Computed values

According to r²SCAN, C on O's site next to Y on Zr's site in monoclinic ZrO2 (P21/c) (charge +3, on the O site with 3 Zr at 2.05 to 2.16 Å) (remark: such values missed their lab check, which had only other elements) has an initial-state Zr 3d core-level binding energy shift relative to the pristine crystal for an atom 2.5 Å from the defect center of 0.44 eV, an initial-state Zr 3d core-level binding energy shift relative to the pristine crystal for an atom 3.0 Å from the defect center of 0.56 eV and an initial-state Zr 3d core-level binding energy shift relative to the pristine crystal for an atom 3.4 Å from the defect center of 0.78 eV.